First-principles data

[DFT (PBE)] LuAlO3 [R3c]: volume = 10.4 Å³ per atom
[HSEsol] In2AlPAs2 [P3m1], (11-20) surface, 8.4 Å film: theoretical smallest direct gap = 1.857 eV
[DFT (PBE)] CaAl2Si2 [P-3m1], neutral Al on the Ca site (Al_Ca), 30-atom supercell at +1% (0001) epitaxial strain: density of states within about 0.4 eV of the Fermi level = 0.199 states/eV per atom
[LDA (VWN)] antifluorite Na2O: theoretical band gap = 1.80 eV